Calculated properties

compound	symmetry	theory	result
ScKO₂	P6₃/mmc, #194	r²SCAN	volume 13.6 Å³ per atom
Sr2IrIn3	P63/mmc	r²SCAN	computed band gap 0.00 eV